Calculated properties

We ran r²SCAN on rhombohedral VTiN2 (space group No. 166) (ε_biax = -2.25% in the (0001) plane) and found that its volume is 8.8 Å³/atom. When orthorhombic barium metasilicate (ε_biax = +2.4% in the (001) plane) is calculated with PET-OMAD-S (machine-learned potential), the volume is 16.4 Å³/atom. We ran r²SCAN on tetragonal CdZnRu4Y6 (space group No. 123) (uniaxial [001] strain of -1.5%) and found that its volume is 21.1 Å³/atom. We ran HSEsol on D022 niobium trialuminide and found that its volume is 15.5 Å³/atom.